DFT (r2SCAN) run on delta-ZnAu2(CN)4 in C2/c finished: vibrational free energy (50 K) = 91 meV/atom, vibrational free energy (100 K) = 87 meV/atom, vibrational free energy (200 K) = 70 meV/atom, vibrational free energy (298 K) = 46 meV/atom, vibrational free energy (600 K) = -64 meV/atom, vibrational free energy (1000 K) = -260 meV/atom
r2SCAN with spin–orbit coupling run on BiPdNd in F4̄3m, #216, positive charge carriers (holes) (remark: The undoped crystal's own electrons and holes change the coefficient by 10 μV/K or more up to 10¹⁹ per cm³ at 300 K, up to 10¹⁹ at 600 K and up to 10²⁰ at 900 K, and the second set's often at heavier doping and lower temperature too. Those values, of which some even have their sign reversed, hang on the gap, and on giving electrons and holes the same relaxation time. In the DFT code and without spin-orbit coupling, HSE06 gives these bands a gap of 0.35 eV) finished: highest power factor over relaxation time (300 K) = 4.2 ×10¹⁰ W/(m K² s), highest power factor over relaxation time (600 K) = 11 ×10¹⁰ W/(m K² s), highest power factor over relaxation time (900 K) = 18 ×10¹⁰ W/(m K² s)